| Crystal | Space group | Theory | Remark | Result |
|---|---|---|---|---|
| rock-salt lanthanum monoarsenide | Fm-3m | DFT-PBEsol | doubtful | density of states within about 0.2 eV of the Fermi energy 0.099 states/eV per atom |
| LiZn | Fd-3m | rSCAN | - | density of states within about 0.2 eV of the Fermi energy 0.277 states/eV per atom; average band velocity magnitude at EF 10.96 10⁵ m/s |